Computed values

* Ta2MoGe2Si4 in C2, at 6 GPa: r2SCAN longest Mo–neighbour distance in the first coordination sphere 2.824 angstrom, dilatation ΔV/V -2.951 %
* ordered Ga<sub>0.6</sub>Al<sub>0.4</sub>P<sub>0.8</sub>As<sub>0.2</sub> in R3m, No. 160, (0001)-plane biaxial strain: +1.5%: MS1 (remark: doubtful) electron effective mass m* 0.38 mₑ
* CuFeCoSnGe in Pmma, No. 51, parallel spins: r2SCAN (remark: doubtful) cell volume per atom 14.3 Å³/atom
* CsBH<sub>2</sub>F<sub>2</sub> in P1, No. 1: HSE06 crystallographic density D<sub>x</sub> 2.798 g/cm3, mean nearest-neighbour distance 1.608 angstrom, a-axis lattice constant 5.174 angstrom, b 5.572 angstrom, c 7.585 angstrom